We ran optB88-vdW on Ge₄TaZr₅ (space group P4/m, tetragonal) and found that its average DOS within approximately ±0.4 eV of the Fermi level is 0.642 states/eV per atom.

We ran r²SCAN on VOF₂ (vanadium oxydifluoride) (space group Imm2, orthorhombic) and found that its largest atomic spin magnetic moment is 1.066 μ_B.

When Cu₂LiSSe₃Ta (space group Cm, monoclinic) is calculated with HSE06, the cell volume per atom is 25.2 Å3/atom.

We ran HSE06 on a neutral Si antisite on the Nb site (Si_Nb) in Nb₂RuSi₂ (space group C2/m, monoclinic) (30-atom cell) and found that its calculated electronic gap between occupied and empty levels is 0.000 eV.

We ran optB88-vdW on a neutral In monovacancy (V_In) in InMg₂N (space group R3̄m, rhombohedral) (28-atom cell, from the pure elements) (remark: doubtful: it includes the strain energy of another functional's geometry) and found that its defect formation enthalpy ΔHf is 0.46 eV.

We ran PBEsol on BaLi₄O₄Sr (space group C2/m, monoclinic) and found that its highest Γ-point phonon frequency of the simulation cell is 562.8 cm-1.

When a neutral Ge-on-Ga antisite in Ga6Ge5 (space group R-3c) (44-atom cell, Ga-rich) is calculated with PET-OMAD-S (machine-learned potential), the defect formation enthalpy ΔHf is 0.15 eV.

We ran r²SCAN on Ge substituting for Pb (14-fold site) in Li8Pb3 (space group C2/m) (1 in 9) and found that its unit-cell parameter a is 8.168 Å, its length of lattice vector b is 4.701 Å, its cell parameter along the c axis is 10.93 Å, its average distance from the dopant site to its 14 nearest neighbors is 3.021 Å and its change in cell volume per atom is -2.306 %.

We ran PET-OMat-S (machine-learned potential) on BaCoMnP₂ (space group I4̄m2, tetragonal) and found that its bulk modulus B0 is 79 GPa.

When Cl₈CsI₄K₃Te₂ (space group P4̄m2, tetragonal) is calculated with r²SCAN, the directionally averaged hole effective mass (harmonic mean) is 0.983 m0 and the median optical excitation energy is 4.952 eV.

We ran r²SCAN+rVV10 on VPd3 (space group Pm-3m) and found that its calculated band gap Eg is 0.00 eV.

We ran r²SCAN+SOC on BaAgBi (space group P-6m2) and found that its average DOS within approximately ±0.2 eV of the Fermi level is 0.182 states/eV per atom and its average band velocity magnitude at EF is 2.744 10⁵ m/s.

When Ge at the Si position (Ge_Si) in CaNi₃Si₂ (space group P6/mmm, hexagonal) (1 in 12) is calculated with LDA (remark: doubtful: it includes the strain energy of another functional's geometry), the energy of substitution is 0.56 eV.

When AgCa₂Se₄Y (space group P2/m, monoclinic) is calculated with PET-OMAD-S (machine-learned potential), the ΔEf is -1.58 eV per atom.

We ran HSE06 on a neutral Si antisite on the Rh site (Si_Rh) (next to 6 Rh, 2 Si and 4 Ti) in Rh₅SiTi₂ (space group Pbam, orthorhombic) (32-atom cell) and found that its average DOS within approximately ±0.4 eV of the Fermi level is 0.255 states/eV per atom.

When the Br₄CaRb₂(001) surface (space group C2/m, monoclinic) (8.1 Å film) is calculated with HSE06, the surface energy is 0.14 J m⁻².